DFT results

Within PBEsol on HSE06 geometries, the (F_i + B_Si) complex in 4H-silicon carbide (space group P63mc, #186) (4H polytype, charge -1, spin 1/2, on the quasi-cubic site of Si, about C1 symmetry, nucleus: Si with 4 C at 1.83 to 1.91 Å, 1.83 Å from the atom with the most spin) (remark: this charge is never the stable one; the isotropic part lacks core polarization) is found to have a ²⁹Si a_iso of -32.7 MHz and an axial component b of the ²⁹Si hyperfine tensor (A∥ = a + 2b) of -0.94 MHz.